{"compound": "Sn₄S₃Se₂Te₃", "space_group": "Pm, #6", "method": "PBE+D3(BJ)", "electronic density of states near the Fermi level (within about 0.4 eV) [states/eV per atom]": 0.282}
{"compound": "CuAg₅GaSn", "space_group": "Amm2, #38", "method": "DFT (PBEsol)", "electronic density of states near the Fermi level (within about 0.4 eV) [states/eV per atom]": 0.300, "mixing energy relative to Cu₆GaSn and Ag₆GaSn in the P6̄m2 structure [meV per atom]": 35.76}
{"compound": "Hf₂TiVN₄", "space_group": "Cmmm, #65", "system": "Zr on the Hf site (Zr_{Hf}), 25% Zr doping", "method": "r²SCAN+rVV10", "remark": "doubtful", "electronic density of states near the Fermi level (within about 0.4 eV) [states/eV per atom]": 0.312, "DOS spin polarization near E_F [%]": -26.21, "net spin magnetization integrated over the cell [μ_B]": 2.946, "largest atomic spin magnetic moment [μ_B]": 2.066}
{"compound": "CoNiSi₂", "space_group": "Pmn2₁, #31", "system": "Zn on the Ni site (Zn_{Ni}), 12.5% Zn doping", "method": "DFT (PBEsol)", "electronic density of states near the Fermi level (within about 0.4 eV) [states/eV per atom]": 0.319}
{"compound": "FeCoNi", "space_group": "P3m1, #156", "method": "optB88-vdW", "electronic density of states near the Fermi level (within about 0.4 eV) [states/eV per atom]": 1.304, "DOS spin polarization near E_F [%]": -40.72, "largest atomic spin magnetic moment [μ_B]": 2.270}
{"compound": "B2 IrAl", "system": "neutral interstitial H (Hᵢ), supercell size: 32 atoms", "method": "DFT (PBEsol)", "remark": "doubtful", "electronic density of states near the Fermi level (within about 0.4 eV) [states/eV per atom]": 0.306}
{"compound": "ScIrAs", "space_group": "P6̄2m, #189", "method": "DFT (PBEsol)", "electronic density of states near the Fermi level (within about 0.4 eV) [states/eV per atom]": 0.501}
{"compound": "Ge₄Si₃C", "space_group": "P3m1, #156", "system": "neutral Si vacancy (V_{Si}) (site 1 of 3), supercell size: 32 atoms", "method": "optB86b-vdW", "electronic density of states near the Fermi level (within about 0.4 eV) [states/eV per atom]": 0.154}
{"compound": "TiSnSe₄", "system": "Sb on the Sn site (Sb_{Sn}) in a sheet, 25% Sb doping", "method": "RPBE", "electronic density of states near the Fermi level (within about 0.4 eV) [states/eV per atom]": 0.259}
{"compound": "TaMoN₂", "space_group": "P6̄m2, #187", "method": "revPBE", "electronic density of states near the Fermi level (within about 0.4 eV) [states/eV per atom]": 0.429}
{"compound": "Na2RuO3", "space_group": "C2/m", "method": "DFT (PBE)", "electronic density of states near the Fermi level (within about 0.4 eV) [states/eV per atom]": 0.411, "DOS spin polarization near E_F [%]": -59.19, "largest atomic spin magnetic moment [μ_B]": 1.421}
{"compound": "zirconium carbosulfide MAX phase", "method": "DFT (PBEsol)", "electronic density of states near the Fermi level (within about 0.4 eV) [states/eV per atom]": 0.215}
{"compound": "WVS₃Te", "space_group": "Pmn2₁, #31", "method": "optB88-vdW", "remark": "doubtful", "electronic density of states near the Fermi level (within about 0.4 eV) [states/eV per atom]": 0.483}
{"compound": "SrMn₂P₂", "space_group": "P3̄m1, #164", "method": "DFT (PBEsol)", "electronic density of states near the Fermi level (within about 0.4 eV) [states/eV per atom]": 0.722, "DOS spin polarization near E_F [%]": 3.55, "largest atomic spin magnetic moment [μ_B]": 1.723}
{"compound": "Ge3Si5C5Sn3", "space_group": "Pm", "system": "B substituting for C (site 5 of 5), 20% B", "method": "DFT (PBEsol)", "electronic density of states near the Fermi level (within about 0.4 eV) [states/eV per atom]": 0.143}
{"compound": "ζ-Nb₄C₃", "system": "O on the C site (O_{C}) (site 2 of 2), substituted fraction x = 1/12", "method": "DFT (PBE)", "remark": "doubtful: the average over energy may be far from the value at the Fermi level itself, and can even change the other way", "electronic density of states near the Fermi level (within about 0.4 eV) [states/eV per atom]": 0.355}
{"compound": "ZrNbN₂", "space_group": "P6̄m2, #187", "system": "neutral Nb vacancy (V_{Nb}), supercell size: 36 atoms", "method": "DFT (PBE)", "electronic density of states near the Fermi level (within about 0.4 eV) [states/eV per atom]": 0.377}
{"compound": "antifluorite magnesium stannide", "space_group": "Fm3̄m, #225", "system": "neutral Sn antisite on the Mg site (Sn_{Mg}), supercell size: 24 atoms", "method": "SCAN", "electronic density of states near the Fermi level (within about 0.4 eV) [states/eV per atom]": 0.134}
{"compound": "AlB2-type ZrB2", "space_group": "P6/mmm", "method": "DFT (PBEsol)", "electronic density of states near the Fermi level (within about 0.4 eV) [states/eV per atom]": 0.096}
{"compound": "ScTaFeCo", "space_group": "P4mm, #99", "system": "neutral Sc vacancy (V_{Sc}), supercell size: 32 atoms", "method": "DFT (PBE)", "electronic density of states near the Fermi level (within about 0.4 eV) [states/eV per atom]": 0.681, "DOS spin polarization near E_F [%]": 27.47, "net spin magnetization integrated over the cell [μ_B]": 5.984, "largest atomic spin magnetic moment [μ_B]": 0.772}
{"compound": "AlB2-type manganese diboride", "system": "neutral B self-interstitial (Bᵢ), supercell size: 24 atoms", "method": "DFT-LDA", "electronic density of states near the Fermi level (within about 0.4 eV) [states/eV per atom]": 0.415, "DOS spin polarization near E_F [%]": 1.32, "net spin magnetization integrated over the cell [μ_B]": 0.942, "largest atomic spin magnetic moment [μ_B]": 2.045}
{"compound": "RhCuAl₄", "space_group": "I422, #97", "system": "Pt on the Rh site (Pt_{Rh}), substituted fraction x = 1/4", "method": "DFT (PBE)", "electronic density of states near the Fermi level (within about 0.4 eV) [states/eV per atom]": 0.413}
{"compound": "yttrium nickel borocarbide (YNi₂B₂C)", "space_group": "I4/mmm, #139", "method": "DFT (PBE)", "electronic density of states near the Fermi level (within about 0.4 eV) [states/eV per atom]": 0.411}
{"compound": "Co", "space_group": "Fm-3m", "system": "neutral N interstitial, 27-atom cell", "method": "DFT (PBE)", "electronic density of states near the Fermi level (within about 0.4 eV) [states/eV per atom]": 1.104, "DOS spin polarization near E_F [%]": -54.77, "net spin magnetization integrated over the cell [μ_B]": 40.25, "largest atomic spin magnetic moment [μ_B]": 1.721}
{"compound": "Si₅C₃Ge₂", "space_group": "I4̄m2, #119", "method": "PBE+D3(BJ)", "electronic density of states near the Fermi level (within about 0.4 eV) [states/eV per atom]": 0.208}
{"compound": "BaFe₂Al₉", "space_group": "P6/mmm, #191", "method": "r2SCAN meta-GGA", "remark": "doubtful", "electronic density of states near the Fermi level (within about 0.4 eV) [states/eV per atom]": 0.498}
{"compound": "YNb₆Sn₆", "space_group": "P6/mmm, #191", "method": "r2SCAN meta-GGA", "electronic density of states near the Fermi level (within about 0.4 eV) [states/eV per atom]": 0.378}
{"compound": "WMo₂VS₈", "space_group": "Cm, #8", "method": "PBE+D3(BJ)", "electronic density of states near the Fermi level (within about 0.4 eV) [states/eV per atom]": 0.243}
{"compound": "ZrNbMo2S8", "space_group": "P3m1", "system": "Fe substituting for Mo (site 2 of 2), 1 in 6", "method": "vdW-DF-C09", "electronic density of states near the Fermi level (within about 0.4 eV) [states/eV per atom]": 0.392, "DOS spin polarization near E_F [%]": 14.83, "net spin magnetization integrated over the cell [μ_B]": 1.604, "largest atomic spin magnetic moment [μ_B]": 1.167}
{"compound": "Ti₂WMoSi₄", "space_group": "Pmm2, #25", "system": "Sb on the Si site (Sb_{Si}) (next to 2 Mo, 6 Si, 3 Ti and 1 W), 25% Sb doping", "method": "LAK", "electronic density of states near the Fermi level (within about 0.4 eV) [states/eV per atom]": 0.517}
{"compound": "ThRhGa", "space_group": "P31m", "method": "r²SCAN+SOC", "electronic density of states near the Fermi level (within about 0.4 eV) [states/eV per atom]": 0.600}
{"compound": "Si₇C", "space_group": "P4̄3m, #215", "method": "DFT (PBE)", "electronic density of states near the Fermi level (within about 0.4 eV) [states/eV per atom]": 0.084, "highest phonon frequency at q = 0 for the cell used in the calculation [cm^-1]": 573.7, "mixing enthalpy (reference states: C and Si, both in space group Fd3̄m) [meV per atom]": 171.7}